Simulation summary

a-InGaZnO (In:Ga:Zn = 1:2:1), 18 Zn atoms, no defects, quench #3 / r²SCAN (remark: not checked against measurements; a learned potential made the glass) / mean initial-state Zn 1s BE shift of the 11 atoms with 4 O nearest neighbors (vs. the overall Zn mean) 0.00 eV / mean initial-state Zn 1s BE shift of the 6 atoms with 5 O nearest neighbors (vs. the overall Zn mean) -0.13 eV